According to Boltzmann equation in PET-MAD, on a structure that the potential relaxed and DFT didn't, CuCsTeO$_{3}$ (C2/m) (temperature: 300) has a share of the lattice thermal conductivity that is tunnelling between modes at 300 K by the Boltzmann equation in a learned potential of 28 %, a share of the heat-carrying phonons' scattering that is by four-phonon collisions at 300 K by the Boltzmann equation in a learned potential of 22 % and a free path beyond which half of the heat is carried at 300 K by the Boltzmann equation in a learned potential of 5.4 nm.
At the Boltzmann equation in PET-MAD, on a structure that the potential relaxed and DFT didn't level, TcNaO$_{4}$ (I4$_{1}$/a) (temperature: 300) shows a share of the lattice thermal conductivity that is tunnelling between modes at 300 K by the Boltzmann equation in a learned potential of 28 %, a share of the heat-carrying phonons' scattering that is by four-phonon collisions at 300 K by the Boltzmann equation in a learned potential of 21 % and a free path beyond which half of the heat is carried at 300 K by the Boltzmann equation in a learned potential of 3.3 nm.
At the Boltzmann equation in PET-MAD, on a structure that the potential relaxed and DFT didn't level, Ba$_{3}$GeO (Pnma) (temperature: 300) shows a share of the lattice thermal conductivity that is tunnelling between modes at 300 K by the Boltzmann equation in a learned potential of 23 %, a share of the heat-carrying phonons' scattering that is by four-phonon collisions at 300 K by the Boltzmann equation in a learned potential of 11 % and a free path beyond which half of the heat is carried at 300 K by the Boltzmann equation in a learned potential of 7.6 nm.
At the Boltzmann equation in PET-MAD, on a structure that the potential relaxed and DFT didn't level, Ba2Pt3O8 (R-3m) (temperature: 300) shows a share of the lattice thermal conductivity that is tunnelling between modes at 300 K by the Boltzmann equation in a learned potential of 3 %, a share of the heat-carrying phonons' scattering that is by four-phonon collisions at 300 K by the Boltzmann equation in a learned potential of 5 % and a free path beyond which half of the heat is carried at 300 K by the Boltzmann equation in a learned potential of 39.7 nm.